DFT results

Calculations on a Si atom (bonded to 1 O at 1.64 Å and 2 Si at 2.33 to 2.34 Å; 0.0 Å from the defect's centre; 0.5 Å into the Si from the Si/SiO2 interface at the channel's lower face) at a Si dangling bond (backed by two Si and one O) (charge 0; spin moment 1 μB; 0.5 Å into the Si from the Si/SiO2 interface at the channel's lower face) in a stack of Hf0.5Zr0.5O2/SiO2 on Si(001) with HSE06 (remark: one small model of the interface) yield a Si IAO charge (ground state) of 0.53 e.

Calculations on a Si atom (bonded to 4 O at 1.60 to 1.64 Å; 6.0 Å from the defect's centre; 3.5 Å into the amorphous SiO2 from the interface) at interstitial H (charge +1; 0.1 Å into the amorphous SiO2 from the interface) in a stack of SiO2 (nitrided) on SiC (4H polytype, (11-20) plane) with HSE06 (remark: one small model of the interface) yield a Si IAO charge (ground state) of 1.86 e.

With HSE06 on HSE06+D3(BJ) geometries, we obtain for a Si atom (bonded to 4 O at 1.58 to 1.76 Å; 2.3 Å from the defect's centre; 2.9 Å into the amorphous SiO2 from the interface) at an O vacancy (charge +2; 2.7 Å into the amorphous SiO2 from the interface) in a stack of a-SiO2 on monolayer MoS2 (remark: one small model of the interface; atoms move off their sites; not converged with the cell's size) a Si IAO charge (ground state) of 1.84 e.

With HSE06, we obtain for a Si atom (bonded to 3 Si at 2.33 to 2.34 Å and 1 Ge at 2.38 Å; 2.6 Å from the defect's centre; 0.7 Å into the Si from the interface) at interstitial H (charge -1; 0.5 Å into the Si from the interface) in a stack of pseudomorphic Si0.5Ge0.5 on Si(001) (remark: one small model of the interface) a Si IAO charge (ground state) of 0.01 e.

Calculations on a Si atom (bonded to 4 Si at 2.34 to 2.62 Å; 2.1 Å from the defect's centre; 3.4 Å into the Si0.75Ge0.25 from the interface) at a Ge vacancy (charge -1; spin moment 1 μB; 2.1 Å into the Si0.75Ge0.25 from the interface) in a stack of SiO2/Si0.75Ge0.25(001) system with the in-plane lattice parameter fixed to that of Si with HSE06 (remark: one small model of the interface; the alloy is an ordered stand-in) yield a Si IAO charge (ground state) of -0.12 e.

With HSE06, we obtain for a Si atom (bonded to 3 Si at 2.34 to 2.40 Å; 3.5 Å from the defect's centre; 7.6 Å into the Si from the interface) at a Si vacancy (charge -1; spin moment 1 μB; 7.7 Å into the Si from the interface) in a stack of SiO2 on Si(001) under 1.5% biaxial compression (remark: one small model of the interface) a Si IAO charge (ground state) of -0.13 e.